First-principles data

Cleavage along a (111) plane doped with Sn at Cu sites in cubic Cu (Fm-3m, no. 225) (6.03 Sn per nm² or 1 per 3 primitive cells of the plane, neutral cell, cut between atomic planes 2.06 Å apart) was studied in r2SCAN+rVV10 on r2SCAN geometries (remark: not checked against measurements), where its change in rigid work of separation per Sn atom relative to the pure crystal equals -1.27 eV, its rigid-block cohesive strength estimated at the separation of maximum traction in r2SCAN equals 15.9 GPa and its relative change in peak traction compared with the pure crystal, estimated at the r2SCAN peak opening equals -34.0 %.